Computed values

ordered Zr2Sn0.5Si0.5C (space group No. 187)
functional: r2SCAN
average QTAIM atomic volume of Zr: 13.7 Å3
average QTAIM atomic volume of Sn: 28.6 Å3
average QTAIM atomic volume of Si: 24.0 Å3
average QTAIM atomic volume of C: 14.8 Å3

Y2ZnSb4 (space group P-4m2)
functional: r2SCAN+rVV10
shortest Zn–Sb distance: 2.65 angstrom
dNN(Sb–Sb): 3.02 angstrom
shortest Y–Sb distance: 3.17 angstrom